{"formula": "wurtzite aluminum nitride", "sg": "P63mc", "case": "Si on the Al site adjacent to O on the N site, charge -1, spin 1/2, about Cs symmetry, nucleus: N with 3 Al at 1.88 to 1.91 Å and 1 Si at 1.96 Å, 1.96 Å from the atom with the most spin, mean of 2 alike", "xc": "r2SCAN on HSE06 geometries", "remark": "in a test radical the isotropic part was over 25% off the all-electron value", "a_iso(¹⁴N) [MHz]": 36.3, "¹⁴N dipolar HFCC A_dip (A∥ = A_iso + 2A_dip) [MHz]": 2.12}